Calculated properties

r2SCAN+rVV10 gives SrAuBi3 (space group Pmn21) a hyperbolic window width of 0.00 eV and an interband ε_2 averaged over 800–2500 nm of 33.
r2SCAN predicts that As₂Ni₃Se₂ (space group No. 12) has an interband ε_2 at 0.5 eV of 64, an interband ε_2 at 0.75 eV of 55, an interband ε_2 at 1 eV of 50, an interband ε_2 at 1.25 eV of 39, an interband ε_2 at 1.5 eV of 31 and an interband ε_2 at 2 eV of 19.
r2SCAN predicts that mercury zinc sulfide (HgZnS₂) (space group No. 160) has an energy separation between the two highest valence bands of 0.00 eV.
HSE06 predicts that gadolinium gallium oxide (GdGaO₃) (space group No. 167) has a calculated band-gap energy of 5.8 eV.